Simulation summary

orthorhombic Ge2PdPt5Si (Amm2)
functional: PBEsol
remark: without LO-TO splitting
highest optical phonon frequency at Γ: 345 cm^-1

Cd4SnSe5 (I4/mmm), +2% uniaxial strain along [110], other dimensions held
functional: PET-MAD-S 1.6 (machine-learned potential)
remark: without LO-TO splitting
highest optical phonon frequency at Γ: 164 cm^-1